{"formula": "TaHf2S3Se3", "case": "two-dimensional (2D) nanosheet", "xc": "v2-sregTM", "remark": "doubtful", "work function φ [eV]": 5.04}
{"formula": "Fe13Sn3 intermetallic", "sg": "Pm-3m, #221", "xc": "SCAN+rVV10", "remark": "doubtful: it includes the strain energy of another functional's geometry", "ΔE_f [eV/atom]": 0.00}
{"formula": "magnesium gold nitride (Mg3AuN)", "sg": "Pm-3m, #221", "case": "neutral gold-on-magnesium antisite, supercell size: 40 atoms, reference: pure elements", "xc": "SCAN", "remark": "doubtful: it includes the strain energy of another functional's geometry", "defect formation enthalpy ΔH_f [eV]": 1.65}
{"formula": "La3RhPt2In3 intermetallic", "sg": "P-62m, #189", "xc": "r²SCAN", "D(E) averaged from about 0.2 eV below to about 0.2 eV above E_F [states/eV per atom]": 0.729}
{"formula": "HfZr2S3Se3", "case": "neutral Zr vacancy (site 2 of 2) in a sheet, 27-atom cell", "xc": "DFT-LDA", "remark": "doubtful", "valence band maximum below the vacuum level [eV]": 6.50}
{"formula": "Ru2B3", "sg": "P63/mmc", "case": "Pd substituting for Ru, 6.25% Pd", "xc": "N12", "D(E) averaged from about 0.4 eV below to about 0.4 eV above E_F [states/eV per atom]": 0.245}
{"formula": "NaCl-type gallium(II) telluride", "case": "silicon dopant on a gallium site, on 1 of 27 sublattice sites", "xc": "HSE", "substitutional energy [eV]": 1.09}
{"formula": "hafnium titanium germanide (HfTiGe)", "sg": "P31m, #157", "case": "zirconium dopant on a hafnium site, on 1 of 9 sublattice sites", "xc": "r²SCAN+SOC", "remark": "doubtful: it includes the strain energy of another functional's geometry", "substitutional energy [eV]": -0.23}
{"formula": "CaPt3B", "sg": "P-6m2", "case": "neutral Pt vacancy, 30-atom cell", "xc": "HSE12s", "D(E) averaged from about 0.4 eV below to about 0.4 eV above E_F [states/eV per atom]": 0.163}
{"formula": "cesium bismuth oxide (Cs4Bi2O5)", "sg": "Cm, #8", "xc": "MACE-MPA-0+D3(BJ) (machine-learned potential)", "average volume per atom [Å3/atom]": 28.4}
{"formula": "CsKNiCl5", "sg": "Imm2", "xc": "HSE", "maximum atom-resolved spin moment [Bohr magnetons]": 0.968}
{"formula": "indium gallium aluminum nitride (InGaAlN3)", "sg": "P63mc, #186", "xc": "HSE", "calculated largest energy gap near the Fermi level [eV]": 2.108, "calculated E_LUMO − E_HOMO [eV]": 2.108}